Simulation summary

When Ni_6 cluster on 1L-MoSe2 (adsorbed without reacting with the surface) is calculated with rev-vdW-DF2 (remark: the same calculation in r2SCAN+rVV10 missed its lab check; the flat form isn't level), the energy of the heaped or upright form less the flat-lying form is -0.61 eV.
When the initial uptake of triethylaluminium after the inhibitor (dimethylamino)trimethylsilane (100 Pa; a full layer wherever it stays) on bare W(110) versus amorphous Si3N4 with 4.3 NH2 and 4.3 NH per nm² (precursor at 10 Pa) is calculated with transition-state theory on rev-vdW-DF2//r2SCAN+rVV10 (no better than guessing on published processes) (remark: this method missed its lab check on sticking probabilities; first steps on ideal surfaces, not a film's selectivity; one patch of a glass that a learned potential made; the slab has a lower form; this approach missed its lab check on selectivity; uptake on W(110) is rough), the log10 of the uptake rate on W(110) over that on Si3N4 (150 °C) is -8.8 and the log10 of the uptake rate on W(110) over that on Si3N4 (350 °C) is -6.7.
We ran PBEsol on HSE06 geometries on an O-on-N antisite neighboring a missing N atom (ON–VN) in sinoite (N2OSi2) (charge +1, spin 1/2, about C1 symmetry, nucleus: Si with 1 O at 1.63 Å and 1 N at 1.74 Å, 2.56 Å from the atom with the most spin) (remark: this charge is never the stable one) and found that its net spin on the atom (in its Voronoi cell) is 0.224 electrons.
When an Mo self-adatom at a close-packed step on Mo(110), Sn impurities filling alternate edge positions is calculated with r2SCAN+rVV10 (remark: this method missed its lab check on metal adatoms; the adatom is metastable, as it's lower once it enters or rearranges the surface; the slab's magnetism may be an artefact; the added element's arrangement is assumed), the adsorption energy at the step's foot, from the free atom (negative if bound) is -5.276 eV.
We ran r2SCAN ΔSCF on r2SCAN+rVV10 geometries on a surface Ta atom (bonded to 5 N, and to O of the adsorbate; 0.6 Å below the adsorbate-free surface's top heavy atom) beside intact adsorbed H2O2 on bare cubic TaN(100), distorted (coverage 0.65 per nm²) (remark: its lab check passed, but had no case like this; the thin slab distorts; the surface is metastable, as it has a lower form; the slab is probably too thin, so it may be 0.4 eV off; at best metastable, as a reacted form is lower) and found that its core-level Ta 4f7/2 binding-energy shift (relative to the substrate's own line) is -0.14 eV, its initial-state part of the Ta 4f7/2 shift (relative to the substrate's own line) is -0.28 eV and its final-state (screening) part of the Ta 4f7/2 shift (relative to the substrate's own line) is 0.14 eV.
We ran HSE06-D3(BJ)//r2SCAN+rVV10 on the reaction Sc(CH3)2* + F* → Sc vacancy + ScF(CH3)2(g) at a top Sc atom (originally bonded to 6 F) on ScF3(100) at its sixfold site (1.62 nm² cell) (remark: not checked against measurements; includes a rearrangement of the surface; the vacancy's form may be peculiar to r2SCAN+rVV10) and found that its desorption energy of the etch product is 4.68 eV.
When one H2 molecule in low-density amorphous SiO2 (energetically preferred site in one glass model, centered 2.75 Å from the nearest atom of the unperturbed network, closest approach H–O at 2.54 Å, guest at rest) is calculated with r2SCAN+rVV10 (remark: the glass is a bond-switching model), the harmonic wavenumber of the guest with the glass held still (highest mode) is 4370 cm-1, the harmonic wavenumber of the guest with the glass held still (2nd highest mode) is 370 cm-1, the harmonic wavenumber of the guest with the glass held still (3rd highest mode) is 340 cm-1, the harmonic wavenumber of the guest with the glass held still (4th highest mode) is 240 cm-1, the harmonic wavenumber of the guest with the glass held still (5th highest mode) is 220 cm-1 and the harmonic wavenumber of the guest with the glass held still (6th highest mode) is 180 cm-1.
When Al-terminated RuAl(100) slab carrying adsorbed Al(N(CH3)2)F2 is calculated with detailed balance with unit sticking on r2SCAN+rVV10//rev-vdW-DF2 (remark: the same calculation in rev-vdW-DF2 missed its lab check on binding energies), the log10 of the desorption rate constant in s⁻¹ (200 °C) is -15.0, the log10 of the desorption rate constant in s⁻¹ (300 °C) is -9.2 and the log10 of the desorption rate constant in s⁻¹ (400 °C) is -5.1.